* BaCu2Al (P6_3/mmc), (10-10)-oriented surface, t_film = 3.7 Å: HSE (remark: doubtful: it includes the strain energy of another functional's geometry) surface energy 1.01 J/m²
* CaAu5Al (I-4m2): r²SCAN volume 18.9 Å³ per atom
* α-Ga2O3 (R-3c), (0001) surface, 4.5 Å film: HSE06@PBE ionization potential 7.33 eV
* MgLa2TiO6 (P2_1/c), Si substituting for O (site 3 of 3), on 1 of 24 sublattice sites: HSE calculated widest gap near the Fermi level 2.053 eV, calculated gap between filled and empty levels 1.690 eV, net spin moment of the cell 2 μB, largest spin moment on one atom 0.626 μB
* WFeIr2 (I4/mmm), (100)-oriented surface, t_film = 5.7 Å: r²SCAN density of states within about 0.2 eV of the Fermi level 1.027 states/eV per atom, spin polarisation near the Fermi level 0.40 %, largest spin moment on one atom 3.140 μB
* Co5Se8 (I-4m2), neutral native Se interstitial, Co-rich limit, 26-atom supercell: GGA-PBEsol (remark: doubtful: the cell isn't fully relaxed) formation energy 2.52 eV
* SrPd4Ag (F-43m), Ba substituting for Sr, on 1 of 4 sublattice sites: r²SCAN substitution energy 0.52 eV
* Y3Mg2Ga (C2/m): HSE density of states within about 0.4 eV of the Fermi level 0.640 states/eV per atom